Simulation summary

Within rigid-ion Morse (force field), Zn2TiSnO6 [R3] is found to have a Voigt–Reuss–Hill shear modulus of 100.9 GPa, a Young's modulus E in the Hill approximation of 257.8 GPa, a ZnTiO3–ZnSnO3 mixing energy (R3c endmembers as reference) of 0.620 meV/atom, a Poisson's ratio (Voigt–Reuss–Hill average) of 0.277, a longitudinal acoustic velocity (polycrystalline average) of 7.276 km s⁻¹ and a transverse wave speed c_T in a polycrystalline solid of 4.040 km s⁻¹. YSc2S3 [P-3m1] was studied in r2SCAN, where its E_f equals -2.19 eV per atom. a Ru5Rh(11-20) slab [P-6m2] (film thickness 6.7 Å) was studied in HSE06, where its D(E) averaged from about 0.2 eV below to about 0.2 eV above E_F equals 0.873 states/eV per atom. Cd_Cu in CuHg2BSe4 [I-4] (site fraction 1/5) was studied in r²SCAN+SOC, where its substitution energy equals -0.02 eV. Within PBEsol, Zn2SnAs3 [Cc] is found to have a volume of 23.8 Å^3/atom. Mg_Ag in a sheet of AgAuCl4 (site fraction 1/6) was studied in PBEsol, where its WF equals 5.78 eV. Within PBEsol, Ce_Nd in NdBi2O4I [P4/mmm] (site fraction 1/4) is found to have a substitution energy of 0.02 eV. A sheet of Zr4SnSe10 [C2/m] (2-layer) was studied in r²SCAN+D3(BJ), where its cleavage energy E_cl equals 0.35 J m⁻². Within WC, Al_Ge in Cs2GeF2Cl4 [I4/mmm] (site fraction 1/4) (remark: doubtful: it includes the strain energy of another functional's geometry) is found to have a substitution energy of -1.49 eV. The (11-20) surface of CuGaTe2 [P3m1] (6.4 Å film) was studied in HSE06 (remark: doubtful: this k-mesh is coarse for a metal), where its CBM depth below vacuum equals 4.26 eV. The (100) surface of CaAg2GaS4 [I-42m] (6.8 Å film) was studied in HSE06 (remark: doubtful: it includes the strain energy of another functional's geometry), where its E_surf equals 0.32 J m⁻². Within vdW-DF2, a Zn3S2Se(110) slab [Cmc2_1] (film thickness 11.3 Å) (remark: doubtful: it includes the strain energy of another functional's geometry) is found to have an E_surf of 0.41 J m⁻². Within PBEsol, MgZrPdZn [F-43m] is found to have a volume of 16.9 Å^3/atom. ZrPd4Zn5 [P4/mmm] was studied in PBEsol, where its lowest q = 0 optical phonon frequency ν_opt (minus sign if imaginary) equals 61.92 cm^-1. Ba_K in KYRuH6 [F-43m] (site fraction 1/8) was studied in HSE06 (remark: doubtful), where its net μ_spin per cell equals 0.249 Bohr magnetons and its highest spin magnetic moment among all atomic sites equals 0.015 Bohr magnetons. a CdZn3S4(11-20) slab [R3m] (film thickness 3.9 Å) was studied in HSE06, where its average distance from each atom to its closest neighbor equals 2.283 Å, its film thickness t from the outermost nuclear positions equals 2.618 Å and its shortest interatomic distance equals 2.255 Å.